DFT results

HfZr2PtAu2Al3 [Amm2], Ag substituting for Au, 12.5% Ag | DFT-HSE06 | near-Fermi-level density of states (DOS, window half-width ≈ 0.4 eV) 0.294 states/eV per atom
VCrFeSi [F-43m] | DFT-PBEsol | near-Fermi-level density of states (DOS, window half-width ≈ 0.4 eV) 0.837 states/eV per atom | spin polarisation in the vicinity of the Fermi level -38.52 % | highest spin magnetic moment among all atomic sites 0.677 Bohr magnetons
ordered Sn0.3Ge0.1Si0.6 [No. 8], point defect P(Si) (site 3 of 6), 1 in every 18 substituted | DFT-r2SCAN | substitution energy 0.45 eV
MgMnGe (100) [No. 129], 3.8 Å slab | DFT-r2SCAN (remark: doubtful: it includes the strain energy of another functional's geometry) | surface energy σ 1.17 J/m^2
B8N3P4As [No. 25] | DFT-r2SCAN | unit cell dimension a 3.018 angstrom | b 6.033 angstrom | unit-cell parameter c 8.453 angstrom
LiFeCl4 (100) [No. 82], 11.1 Å slab | DFT-r2SCAN | net magnetic moment μ 0.83 μB/atom
Y6In2C [Fm-3m], P substituting for C, 1 in 4 | DFT-HSE06 | substitution energy -0.75 eV
FeCu3O6 [Cmmm], N substituting for O (4-fold site), 1 in 18 | vdW-DF-cx (remark: not the ground state; doubtful: it includes the strain energy of another functional's geometry) | substitution energy 2.63 eV
CaLa2Pt2 [P4/mbm], (100) surface, 11.9 Å film | DFT-PBEsol | computed band gap 0.00 eV
TaNiGe (100) [No. 62], 12.4 Å slab | DFT-r2SCAN | average distance from each atom to its closest neighbor 2.433 angstrom | slab thickness between the outermost nuclei 12.16 angstrom | shortest interatomic distance 2.275 angstrom
Mn2Ge, (10-10) film, about 14 Å thick, with Ni for the outermost Mn | DFT-PBEsol | work function Φ 4.89 eV
ZnAlPS (11-20) [No. 160], 13.4 Å slab | DFT-PBEsol | ionization potential (IP) 5.83 eV